Computed values

Within r2SCAN meta-GGA, BeHfTe (P4/nmm) is found to have a ΔH$_f$ of -0.06 eV atom⁻¹. Zr$_2$Co$_3$Al (P4$_3$32) was studied in r2SCAN meta-GGA, where its modulus of elasticity in shear equals 46 GPa and its elastic modulus (E) equals 125 GPa. MgGa3OS4Cl (P-3m1) was studied in r2SCAN+rVV10, where its volumetric mass density equals 3.60 g/cm³, its formation energy with respect to competing phases equals 77 meV atom⁻¹ and its cohesive energy of the solid equals 4.01 eV atom⁻¹. Within r2SCAN meta-GGA, ZnIn$_2$GeN$_4$ (Pna2$_1$) is found to have a calculated E$_g$^dir of 0.72 eV. Within r2SCAN meta-GGA, V$_{28}$O$_{43}$ (P2) is found to have an incompressibility of 153 GPa. YBi$_6$Te$_5$ (P-3m1) was studied in r2SCAN+D4, where its modulus of elasticity in shear equals 14 GPa and its elastic modulus (E) equals 37 GPa. Within r2SCAN+rVV10, AgBi$_2$Te$_4$ (R-3m) is found to have a volumetric mass density of 7.83 g/cm³, a formation energy with respect to competing phases of 49 meV atom⁻¹, a cohesive energy of the solid of 2.77 eV atom⁻¹ and a density of states at the Fermi level of 0.60 per eV per atom. Within r2SCAN meta-GGA, Sc$_5$Ta$_2$N$_5$ (I4/mmm) is found to have an incompressibility of 199 GPa. Within r2SCAN meta-GGA, the (01-11) Nb$_2$Re surface (P-3m1) is found to have a work function φ of 4.51 eV. Within r2SCAN meta-GGA, YPt2Cu6Au4 (Immm) is found to have a magnetization M of 0.00 μ_B/atom. CsGaTe$_2$ (I-42d) was studied in r2SCAN+rVV10, where its volumetric mass density equals 4.92 g/cm³, its formation energy with respect to competing phases equals 61 meV atom⁻¹ and its cohesive energy of the solid equals 3.04 eV atom⁻¹. Within r2SCAN+rVV10, CeBiOS$_2$ (P4/nmm) is found to have a volumetric mass density of 6.57 g/cm³, a formation energy with respect to competing phases of 6 meV atom⁻¹, a cohesive energy of the solid of 5.13 eV atom⁻¹ and a density of states at the Fermi level of 0.73 per eV per atom. Within r2SCAN meta-GGA, Tb$_4$Zr$_2$N$_5$ (C2/m) is found to have a V/N of 15.2 Å^3/atom. A neutral Ge vacancy in Cr2GeC (Pmmn) was studied in r2SCAN meta-GGA, where its vacancy-induced change in total magnetic moment equals 0.61 μ_B. Within r2SCAN meta-GGA, BiGaO$_3$ (I4/m) is found to have a magnetization M of 0.00 μ_B/atom. Interstitial H in ScHf2N3 (P-3m1) was studied in r2SCAN meta-GGA, where its interstitial hydrogen binding energy equals -1.47 eV, its effective volume of one added hydrogen atom equals 3.6 Å^3 and its H-induced change in net cell magnetic moment (one atom added) equals 0.00 μ_B.